Simulation summary

formula	symmetry	case	theory	remark	work function [eV]
cubic HfTiMoCo (110)	F-43m	4.4 Å slab	PBEsol	-	4.24
tetragonal SrCa2Au (110)	P4mm	8.0 Å slab	HSE12s+SOC	-	2.70
CrAl	-	(110) film, about 11 Å thick, with In for the outermost Al	r2SCAN	doubtful	4.53
LaNbSi3	P63/mmc	(11-20) surface, 12.4 Å film	r2SCAN	-	4.33